We ran vdW-DF3-opt2 on TaCl3 (C2/m) and found that its spin magnetic moment of Ta is 0.00 Bohr magnetons.

When TaFe2 (P63/mmc) is calculated with DFT (PBEsol), the spin magnetic moment of Ta is 0.08 Bohr magnetons and the spin magnetic moment of Fe is 0.82 Bohr magnetons.